Calculations on AlIn2La (No. 123) with DFT-HSE06 (remark: without LO-TO splitting) yield a top optical phonon of 206 cm⁻¹.
Calculations on ZnMg4Se5 (No. 166) with DFT-PBEsol (remark: without LO-TO splitting) yield a top optical phonon of 328 cm⁻¹.
With DFT-r2SCAN, we obtain for SnC (No. 136) (remark: without LO-TO splitting) a top optical phonon of 694 cm⁻¹.
Calculations on W2RuCuAl8 (P312) with DFT-PBEsol (remark: without LO-TO splitting) yield a top optical phonon of 374 cm⁻¹.
With HSE06+D3(BJ), we obtain for PtZrS2Se2 (No. 164) (remark: without LO-TO splitting) a top optical phonon of 350 cm⁻¹.
With DFT-r2SCAN, we obtain for Fe2CaSi2 (No. 139) (-2% [100] uniaxial strain) (remark: without LO-TO splitting) a top optical phonon of 371 cm⁻¹.
With DFT-PBEsol, we obtain for MoTi2Hf (No. 71) (in the HfTi2Cr lattice) (remark: without LO-TO splitting) a top optical phonon of 255 cm⁻¹.
Calculations on InScYN3 (No. 156) (biaxial ε_∥ = -0.75%, (10-10) plane) with DFT-r2SCAN (remark: without LO-TO splitting) yield a top optical phonon of 611 cm⁻¹.
Calculations on KBrCl2 (No. 166) ([1-100], [0001] shear strain component = +1.5%) with DFT-r2SCAN (remark: without LO-TO splitting) yield a top optical phonon of 272 cm⁻¹.
Calculations on Ga3Y6In2Si (No. 107) with DFT-PBEsol (remark: without LO-TO splitting) yield a top optical phonon of 252 cm⁻¹.
Calculations on Al2ZnMo (No. 119) with optPBE-vdW (remark: without LO-TO splitting) yield a top optical phonon of 342 cm⁻¹.
Calculations on Al2InB2As5 (No. 160) ([11-20], [0001] shear strain component = +3.38%) with DFT-PBEsol (remark: without LO-TO splitting) yield a top optical phonon of 611 cm⁻¹.
With DFT-PBEsol, we obtain for ZrRb2Cl2Br4 (No. 12) (-2% [010] uniaxial strain) (remark: without LO-TO splitting) a top optical phonon of 302 cm⁻¹.
Calculations on GaLuK2O4 (No. 10) (in the K2LuInO4 lattice) with DFT-PBEsol (remark: without LO-TO splitting) yield a top optical phonon of 501 cm⁻¹.
Calculations on PdCoAs (No. 216) with DFT-HSE06 (remark: doubtful: a missing or small moment may come from starting with too little spin, or none; without LO-TO splitting) yield a top optical phonon of 239 cm⁻¹.
With DFT-PBEsol, we obtain for Zn2BeMgTe4 (No. 160) (remark: without LO-TO splitting) a top optical phonon of 468 cm⁻¹.
With DFT-r2SCAN, we obtain for ZnAuCsSe2 (No. 67) ([001], [100] shear strain component = +1.12%) (remark: without LO-TO splitting) a top optical phonon of 227 cm⁻¹.
Calculations on ZrHfS2Te2 (No. 164) (biaxial ε_∥ = +1%, (0001) plane) with rVV10 (remark: without LO-TO splitting) yield a top optical phonon of 287 cm⁻¹.
With HSE03, we obtain for ZnCd2MgSe4 (No. 160) (remark: without LO-TO splitting) a top optical phonon of 303 cm⁻¹.
With DFT-r2SCAN, we obtain for InLa5 (No. 123) (remark: without LO-TO splitting) a top optical phonon of 108 cm⁻¹.
Calculations on Ag2GeCdCl6 (No. 146) with DFT-r2SCAN (remark: without LO-TO splitting) yield a top optical phonon of 253 cm⁻¹.
With PET-OMAD-S (machine-learned potential), we obtain for VTi4HfN6 (No. 123) (remark: without LO-TO splitting) a top optical phonon of 645 cm⁻¹.
Calculations on GaPt4Ba (No. 216) with DFT-HSE06 (remark: without LO-TO splitting) yield a top optical phonon of 207 cm⁻¹.
With DFT-PBEsol, we obtain for YCu4Zn2 (I4/mmm) (+0.75% biaxial strain in the (001) plane) (remark: without LO-TO splitting) a top optical phonon of 279 cm⁻¹.
Calculations on In3AlAs3Sb (Pmm2) with PET-OMat-S (machine-learned potential) (remark: without LO-TO splitting) yield a top optical phonon of 312 cm⁻¹.
With DFT-r2SCAN, we obtain for NbTaSn2O7 (No. 8) (+1% [001] uniaxial strain) (remark: without LO-TO splitting) a top optical phonon of 837 cm⁻¹.
With DFT-PBEsol, we obtain for Al2GaIn2Sb5 (No. 160) (remark: without LO-TO splitting) a top optical phonon of 316 cm⁻¹.
With DFT-HSE06, we obtain for BiOsBa2O6 (No. 148) (6 GPa) (remark: not the ground state; without LO-TO splitting) a top optical phonon of 791 cm⁻¹.
Calculations on AlGa3In3As7 (No. 160) with DFT-r2SCAN (remark: without LO-TO splitting) yield a top optical phonon of 366 cm⁻¹.
With PET-MAD-S 1.6 (machine-learned potential), we obtain for La3AlO (Pm-3m) (+2.25% shear strain between [110] and [001]) (remark: without LO-TO splitting) a top optical phonon of 324 cm⁻¹.
Calculations on ZnPtBa (No. 194) (+1% [11-20] uniaxial strain) with DFT-PBEsol (remark: without LO-TO splitting) yield a top optical phonon of 180 cm⁻¹.
With DFT-r2SCAN, we obtain for TiCoSi (P-62m) (remark: without LO-TO splitting) a top optical phonon of 456 cm⁻¹.